Calculated properties

Mg2SnSiN4 (I-42m); PBEsol+D3(BJ); effective mass of electrons 0.31 m_e
Sc2H2O2SeS (Pm); PBEsol; calculated minimum direct band gap 1.655 eV